Calculations on ScB<sub>2</sub>N<sub>3</sub> (P3m1, no. 156) with WC (remark: doubtful: the average over energy may be far from the value at the Fermi level itself, and can even change the other way) yield an average DOS within approximately ±0.4 eV of the Fermi level of 0.420 states/eV per atom.
Calculations on TiTa<sub>7</sub>Al<sub>2</sub>C<sub>6</sub> (P3m1, no. 156) (-1.5% biaxial strain in the (0001) plane) with AM05 yield an average DOS within approximately ±0.4 eV of the Fermi level of 0.252 states/eV per atom.
Calculations on NiCo<sub>2</sub>B (Pnma, no. 62) (+0.75% biaxial strain in the (001) plane) with GGA-PBEsol yield an average DOS within approximately ±0.4 eV of the Fermi level of 1.024 states/eV per atom, a spin polarization around the Fermi energy of -52.38 %, a maximum local spin moment of 1.137 μB, a strain energy per atom of 1.055 meV atom⁻¹ and an average in-plane stress (σ<sub>xx</sub> + σ<sub>yy</sub>)/2 (tensile > 0) of 2.564 GPa.
Calculations on TaW<sub>2</sub>MoS<sub>8</sub> (Pmm2, no. 25) with LDA yield an average DOS within approximately ±0.4 eV of the Fermi level of 0.272 states/eV per atom.
Calculations on TiSn<sub>3</sub>S<sub>4</sub>Se<sub>4</sub> (C2/m, no. 12) (+1% biaxial strain in the (010) plane) with LDA yield an average DOS within approximately ±0.4 eV of the Fermi level of 0.338 states/eV per atom, a strain energy per atom of 1.086 meV atom⁻¹ and an average in-plane stress (σ<sub>xx</sub> + σ<sub>yy</sub>)/2 (tensile > 0) of 0.689 GPa.
Calculations on simple cubic Sb with GGA-PBEsol yield an average DOS within approximately ±0.4 eV of the Fermi level of 0.515 states/eV per atom.
With GGA-PBEsol, we obtain for Be<sub>2</sub>Os (P6<sub>3</sub>/mmc, no. 194) an average DOS within approximately ±0.4 eV of the Fermi level of 0.513 states/eV per atom.
With GGA-PBEsol, we obtain for HfZr<sub>2</sub>TaN<sub>4</sub> (P3m1, no. 156) (-1.5% biaxial strain in the (0001) plane, other dimensions held) an average DOS within approximately ±0.4 eV of the Fermi level of 0.317 states/eV per atom.
With r²SCAN, we obtain for InNbTe<sub>4</sub> (Imma, no. 74) an average DOS within approximately ±0.4 eV of the Fermi level of 0.483 states/eV per atom.
With GGA-PBEsol, we obtain for HgNiO<sub>2</sub> (R-3m, no. 166) (on the lattice of CdNiO2) an average DOS within approximately ±0.4 eV of the Fermi level of 0.522 states/eV per atom and a maximum local spin moment of 0.418 μB.
With r²SCAN, we obtain for cubic Ti<sub>2</sub>C an average DOS within approximately ±0.4 eV of the Fermi level of 0.473 states/eV per atom.
With GGA-PBEsol, we obtain for orthorhombic MnAl<sub>6</sub> (+1.5% biaxial strain in the (001) plane) an average DOS within approximately ±0.4 eV of the Fermi level of 0.348 states/eV per atom.
Calculations on delta3-MoN (+0.5% biaxial strain in the (0001) plane) with LDA yield an average DOS within approximately ±0.4 eV of the Fermi level of 0.406 states/eV per atom.
Calculations on Pb<sub>2</sub>FeNbO<sub>6</sub> (Fm-3m, no. 225) (no spin) with PBEsol+U (remark: doubtful) yield an average DOS within approximately ±0.4 eV of the Fermi level of 0.402 states/eV per atom.
Calculations on Cu<sub>2</sub>ZnSnSe<sub>4</sub> (Amm2, no. 38) with PBE+D3 yield an average DOS within approximately ±0.4 eV of the Fermi level of 0.222 states/eV per atom.
Calculations on Ba<sub>4</sub>Bi<sub>3</sub> (I-43d, no. 220) (+1.5% biaxial strain in the (111) plane, other dimensions held) with PW91 (remark: doubtful) yield an average DOS within approximately ±0.4 eV of the Fermi level of 0.620 states/eV per atom.
With GGA-PBE, we obtain for CoF<sub>3</sub> (Pm-3m, no. 221) (remark: doubtful) an average DOS within approximately ±0.4 eV of the Fermi level of 0.877 states/eV per atom, a spin polarization around the Fermi energy of -65.41 % and a maximum local spin moment of 2.751 μB. In experiments on CoF3 (R-3c), the ordered moment is 4.4 μB (for Co, 4.2 K).
Calculations on Ta3Nb5N8 (Imm2) (+1.2% uniaxial strain along [001]) with LAK yield an average DOS within approximately ±0.4 eV of the Fermi level of 0.157 states/eV per atom.
Calculations on Ta<sub>2</sub>WMoSe<sub>8</sub> (P3m1, no. 156) with r²SCAN yield an average DOS within approximately ±0.4 eV of the Fermi level of 0.335 states/eV per atom.
Calculations on PtCoNi<sub>2</sub>Si<sub>8</sub> (P4mm, no. 99) with GGA-PBE yield an average DOS within approximately ±0.4 eV of the Fermi level of 0.218 states/eV per atom.
With GGA-PBEsol, we obtain for TaNbN2 (P-6) an average DOS within approximately ±0.4 eV of the Fermi level of 0.137 states/eV per atom.
Calculations on Nb<sub>2</sub>CN (Imma, no. 74) with GGA-PBEsol yield an average DOS within approximately ±0.4 eV of the Fermi level of 0.367 states/eV per atom and an E − E(R-3m ordering) of 13.07 meV atom⁻¹.
Calculations on FeSb<sub>2</sub> (Pnnm, no. 58) with r²SCAN (remark: doubtful) yield an average DOS within approximately ±0.4 eV of the Fermi level of 0.456 states/eV per atom and a spin polarization around the Fermi energy of -50.06 %.
Calculations on Ti<sub>3</sub>TaCo<sub>12</sub> (R-3m, no. 166) with optB86b-vdW yield an average DOS within approximately ±0.4 eV of the Fermi level of 1.185 states/eV per atom.
Calculations on Nb<sub>6</sub>PtAl (P-4m2, no. 115) with GGA-PBEsol yield an average DOS within approximately ±0.4 eV of the Fermi level of 0.995 states/eV per atom.
Calculations on TiTa<sub>2</sub>V<sub>5</sub>C<sub>4</sub> (P3m1, no. 156) (-4.5% biaxial strain in the (0001) plane, other dimensions held) with GGA-PBEsol yield an average DOS within approximately ±0.4 eV of the Fermi level of 0.556 states/eV per atom, a strain energy per atom of 95.53 meV atom⁻¹ and an average in-plane stress (σ<sub>xx</sub> + σ<sub>yy</sub>)/2 (tensile > 0) of -32.38 GPa.
Calculations on FeNiB (Amm2) (+1.5% uniaxial strain along [001]) with GGA-PBE yield an average DOS within approximately ±0.4 eV of the Fermi level of 0.818 states/eV per atom, a spin polarization around the Fermi energy of -31.68 %, a maximum local spin moment of 1.912 μB, a strain energy per atom of 1.947 meV atom⁻¹ and a σ<sub>uniaxial</sub> (tensile > 0) of 4.444 GPa.
With GGA-PBE, we obtain for Zr<sub>3</sub>Mo<sub>2</sub>CrN<sub>6</sub> (P3m1, no. 156) (remark: not the ground state) an average DOS within approximately ±0.4 eV of the Fermi level of 0.453 states/eV per atom, a spin polarization around the Fermi energy of 7.93 % and a maximum local spin moment of 2.160 μB.
With GGA-PBEsol, we obtain for Hf<sub>3</sub>NbS<sub>8</sub> (I-42m, no. 121) (remark: doubtful) an average DOS within approximately ±0.4 eV of the Fermi level of 0.345 states/eV per atom.
With GGA-PBEsol, we obtain for hP12-WB2 (P63/mmc) an average DOS within approximately ±0.4 eV of the Fermi level of 0.269 states/eV per atom.
Calculations on CdMnTe2 (Pmmm) with revTPSS (remark: doubtful) yield an average DOS within approximately ±0.4 eV of the Fermi level of 0.185 states/eV per atom.
With GGA-PBE, we obtain for CoAl (R-3m, no. 166) (spins ferromagnetic) an average DOS within approximately ±0.4 eV of the Fermi level of 0.878 states/eV per atom, a spin polarization around the Fermi energy of -33.35 % and a maximum local spin moment of 0.724 μB.